DFT results

Calculations on a neutral cesium vacancy in Cs₂FCl [No. 166] (biaxially strained by -1.2% in the (0001) plane (ordered-cell indices), supercell of 28 atoms) with r2SCAN+D4 yield a M_tot per cell of 1 Bohr magnetons and a largest local spin magnetic moment μ_spin of 0.134 Bohr magnetons.

With optB88-vdW, we obtain for a (010)-oriented Mn₂Fe₃ surface [No. 69] (5.9 Å thick) (remark: doubtful) a density of states within about 0.2 eV of the Fermi energy of 1.464 states/eV per atom, a spin polarisation of the electronic states near the Fermi level of 9.50 % and a largest local spin magnetic moment μ_spin of 2.361 Bohr magnetons.

With PBEsol, we obtain for a neutral interstitial lithium atom in zincblende indium arsenide [No. 216] (32 atoms/cell) a largest displacement of a host atom of 0.059 Å.

With BLYP, we obtain for rock-salt ScC [Fm-3m] a density of states within about 0.2 eV of the Fermi energy of 0.710 states/eV per atom and an average band velocity magnitude at EF of 5.673 10⁵ m/s.

With vdW-DF2, we obtain for a neutral H interstitial in TiNiGe [Pnma] (24-atom cell) (remark: doubtful) a M_tot per cell of 0.342 Bohr magnetons and a largest local spin magnetic moment μ_spin of 0.039 Bohr magnetons.

Calculations on Cs2FI [P4/mbm] with PBEsol (remark: without LO-TO splitting) yield an ω_max(Γ) of 198 cm⁻¹.

Calculations on a (001)-oriented CrB-type vanadium monoboride surface [No. 63] (5.9 Å thick) with PBEsol yield a density of states within about 0.2 eV of the Fermi energy of 0.505 states/eV per atom.

With PBEsol, we obtain for a (112̄0)-oriented RhCo surface [No. 166] (7.8 Å thick) a density of states within about 0.2 eV of the Fermi energy of 1.445 states/eV per atom, a spin polarisation of the electronic states near the Fermi level of -24.64 % and a largest local spin magnetic moment μ_spin of 2.009 Bohr magnetons.

With HSE06+D3(BJ), we obtain for the (11-20) surface of BaAgAs [P63/mmc] (6.8 Å film) a computed band-gap energy of 0.51 eV.

Calculations on a (100) film of IrPtSi2 (about 7 Å thick (on the ordered crystal's own axes), with Ru for the outermost Ir) with LDA yield an electron work function of 5.03 eV.

With PBE, we obtain for ordered ZnSn₀.₅Ge₀.₅O₃ [No. 46] a direction-averaged hole mass mh (harmonic mean) of 2.180 m0.

Calculations on an atomically thin sheet of PbCdTe₂ [No. 186] (3-layer) with rVV10 yield a cleavage energy of 1.10 J/m².

With PBE, we obtain for a substitutional antimony atom (site 1 of 2) in 4H-germanium (1 out of 32) a computed electronic gap between occupied and empty levels of 0.000 eV.

With PET-MAD-S 1.6 (machine-learned potential), we obtain for a (100)-oriented V₂Al₅ surface [No. 127] (9.0 Å thick) a surface energy per unit area of 2.17 J/m².

Calculations on ordered LuSi₂Ta₀.₅Nb₀.₅O₈ [No. 115] with PBEsol yield an ε∞ (isotropic average) of 4.310, a directionally averaged long-wavelength refractive index of 2.076 and a birefringence (ne − no) of 0.086.

With HSE06@PBE, we obtain for a (001)-oriented pyrite-type HAlO₂ surface (4.8 Å thick) an ionization energy of 8.09 eV.

With PBE+D3, we obtain for Se₅S₄ [No. 1] an electron band mass of 0.22 m0.

With LDA, we obtain for CoAg₂Cu [No. 99] a density of states within about 0.2 eV of the Fermi energy of 0.945 states/eV per atom, an average band velocity magnitude at EF of 2.752 10⁵ m/s, a spin polarisation of the electronic states near the Fermi level of -71.53 % and a largest local spin magnetic moment μ_spin of 1.516 Bohr magnetons.

Calculations on a (112̄0)-oriented ordered Mg₀.₅Zn₀.₅O surface [No. 160] (9.7 Å thick) with RPBE yield an ionization energy of 5.37 eV.

Calculations on the (11-20) surface of Zn3SSeTe [P3m1] (8.2 Å film) with PBE yield a mean nearest-neighbour distance of 2.402 Å, a slab thickness between the outermost nuclei of 7.106 Å and a min. internuclear distance of 2.287 Å.

Calculations on ordered In₁.₅Al₀.₅O₃ [No. 8] with MACE-MPA-0 (machine-learned potential) yield a Debye characteristic temperature from elastic data of 388.9 K.

Calculations on a neutral sodium vacancy (4-fold site) in Na₃BN₂ [No. 14] (relative to the pure elements, supercell of 24 atoms) with PBE yield an energy of formation of 2.28 eV.

With PBEsol, we obtain for a slab model of the (111) surface of Fe₃Pt (~9 Å thick, outermost Fe replaced by Os) a computed band-gap energy of 0.00 eV.

Calculations on Ba₂BiSb₂ [No. 71] with MACE-MPA-0 (machine-learned potential) yield a formation energy from the elements of -0.85 eV/atom.